Na2CdOsN4 [I-42m] by DFT-r2SCAN → atomic volume 15.7 Å3/atom
ScGeAsO6 [P312] by r2SCAN+rVV10 → atomic volume 10.2 Å3/atom